Computed values

| Crystal | Symmetry | System | Method | Remark | Result |
|---|---|---|---|---|---|
| intermetallic Rh₂Ga₉ | Pc | r2SCAN cell and atomic positions, with c > a > b | HSE06 | - | v_F (Fermi-surface average) 6.24 ×10⁵ m/s |
| methylated amorphous SiO₂ with 2.8 Si-CH₃/nm² and 1.4 OH/nm² (model of SiOCH) | - | reaction O-H* + Ru(chd)(CO)3 → O-Ru(CO)3(chd·H)* (Ru(chd)(CO)3 = tricarbonyl(1,3-cyclohexadiene)ruthenium) at a full inhibitor layer of bis(dimethylamino)dimethylsilane (bound by SiMe2(NMe2)2 + H* → SiC4H12N* + C2H7N; 0.7 per nm²), 1.45 nm² surface unit cell, gas-phase pressure of 10 Pa | transition-state theory on r2SCAN+rVV10 | not checked against measurements; from a constrained structure, not a true saddle; one patch of a glass that a learned potential made; the slab may have a lower form; with estimated vibrations | base-10 logarithm of the Arrhenius A factor for reaction from the adsorbed precursor state in s⁻¹ at 250 °C 11.5; log10 k_fwd (k_fwd in s⁻¹, adsorbed reactant) at 250 °C -20.6 |
| Li4RhH4 | I4/m | r2SCAN structure | r2SCAN + Boltzmann transport with a constant mean free path | this method missed its lab check; a component's sign depends on the scattering that is assumed | low-field Hall coefficient R_0 for H ∥ a at T = 295 K -0.481 ×10⁻¹⁰ m³/C; ordinary Hall coefficient R_0 in the low-field limit (T = 295 K, H ∥ c, negative for electrons) -9.01 ×10⁻¹⁰ m³/C; direction-averaged initial slope dρ_H/dB of the ordinary Hall resistivity at 295 K (negative if electron-like) -3.32 ×10⁻¹⁰ m³/C |
| intermetallic SrPt₃Al₂ | P6/mmm | - | PBEsol | not checked against measurements; the lattice has imaginary phonons at 295 K in one or more functionals | EPC constant λ 0.281; transport electron-phonon coupling constant λ_tr along a 0.277; transport electron-phonon coupling constant λ_tr along c 0.350; ω_log 11.4 meV |
| amorphous In-Ga-Zn oxide (In:Ga:Zn = 3:1:2) | - | Zn atom (bonded to 4 O; 3.55 Å from the defect) at interstitial H (charge -1; as H on metal; nearest metals Ga at 1.6 Å, Zn at 2.1 Å, In at 3.1 Å, Zn at 3.2 Å and In at 3.3 Å) | r²SCAN | such values missed their lab check; a learned potential made the glass; usually not the lowest form at this charge; includes a lasting rearrangement of the glass | ⁶⁷Zn NQCC (C_Q) 35.0 MHz; asymmetry parameter η of the electric field gradient tensor 0.28 |
| m-Hf₀.₂₅Zr₀.₇₅O₂ (space group P21/c) with uncompensated oxygen vacancies at 4.69% of oxygen sites | - | 0 GPa, Zr₂₄Hf₈O₆₁ quasirandom supercell, single configuration | r²SCAN | not checked against measurements | mean strain-clamped static permittivity, electronic plus ionic 19.7; mean high-frequency relative permittivity 5.57; ε_min^S (static, smallest principal value) 15.9; ε_2^S (static, ε_1^S ≤ ε_2^S ≤ ε_3^S, principal values) 20.7; largest principal static relative permittivity ε^S 22.6 |
| wurtzite GaN doped with Si (12.5% of cation sites), charge-compensated by cation vacancies (4.17% of cation sites) | - | 0 GPa, Ga₄₀Si₆N₄₈ quasirandom supercell, single configuration | r2SCAN+rVV10 | the same calculation in HSE06 missed its lab check | computed electronic band gap (counting any defect levels) 1.64 eV |
| gas-phase dissociative ionization e⁻ + GaMe2(iPr) → GaMe(iPr)⁺ + CH3 + 2 e⁻ | - | - | PBE0-D3(BJ)//ωB97X-D3(BJ) | not checked against measurements | 0 K thermochemical threshold energy 8.85 eV |
| gas-phase dissociative electron attachment e⁻ + NiMe2 → NiMe⁻ + CH3 | - | - | CCSD(T)//ωB97X-D3(BJ) | not checked against measurements; a ground state's spin is unsure | 0 K thermochemical threshold energy 1.41 eV |
| gas-phase reaction Si3H8 → SiH3SiH + SiH4 | - | - | rev-vdW-DF2//PBE0-D3(BJ) | - | heat of reaction, ΔH, at 298 K 222.9 kJ/mol |
| gas-phase reaction PtCpMe3 → PtCpMe2 + Me | - | - | CCSD(T)//PBE0-D3(BJ) | not checked against measurements | BDE_298 225.7 kJ/mol |
| the gas-phase reaction Ge(NMe2)3(OH) → Ge(NMe2)2(OH) + NMe2 | - | - | a collision-limit estimate on ωB97M(2)//PBE0-D3(BJ) | not checked against measurements | common logarithm of an upper bound on the high-pressure-limit rate constant in s⁻¹ at 200 °C -14.6; common logarithm of an upper bound on the high-pressure-limit rate constant in s⁻¹ at 300 °C -8.5; common logarithm of an upper bound on the high-pressure-limit rate constant in s⁻¹ at 400 °C -4.2 |